First-principles data

When a W$_3$Mo$_4$(110) slab in #12 (slab thickness = 8.6 Å) is calculated with PBEsol, the computed band gap is 0.00 eV.